Cu2As2SeS in Pmc21, superlattice with 1/1 periodicity; r²SCAN; density: 5.286 g/cm^3; mean distance to the closest neighbouring atom: 2.310 Å; cell length a: 3.846 Å; cell length b: 5.498 Å; lattice constant c: 11.53 Å; S–neighbour distance averaged over the 4 closest atoms: 2.273 Å
L12 PtCo3; MACE-MPA-0 (machine-learned potential); Poisson's ratio (Voigt–Reuss–Hill average): 0.273; longitudinal wave velocity of the polycrystalline aggregate: 5.424 km s⁻¹; polycrystalline shear wave velocity: 3.030 km s⁻¹; Debye temperature (elastic): 435.5 K
Mg2Zn2S2SeTe in Pmm2, superlattice with 1/1 periodicity; r²SCAN; CBM effective mass: 0.21 m₀
tantalum niobium silicide TaNb2Si2 in P4/mbm; r²SCAN; formation energy: -0.69 eV per atom
titanium germanide Ti3Ge in Cmcm; r²SCAN; density of states N(E) averaged over approximately EF ± 0.4 eV: 0.870 states/eV per atom
B2SbP in Pmc21; r²SCAN; hole eff. mass (directional harmonic avg.): 0.314 m₀
strontium lithium bismuth telluride SrLiBiTe3 in P21/m; GGA-PBEsol; mean atomic volume: 31.8 Å³/atom
strontium magnesium nickel silicide SrMgNi2Si2 in P-3m1; r²SCAN; mean atomic volume: 17.5 Å³/atom
nickel iridium silicide NiIr2Si2 in P-3m1; OFR2; mean atomic volume: 13.4 Å³/atom
intermetallic TiWCoCu in Pm; r²SCAN (remark: doubtful); mean atomic volume: 13.6 Å³/atom
CaMgGeSiN4 in P1, superlattice with 2/2 periodicity; r²SCAN; mean atomic volume: 11.9 Å³/atom
Hf2ZrTaW4Si4 in Aem2, superlattice with 2/2 periodicity; HSE; computed energy band gap: 0.00 eV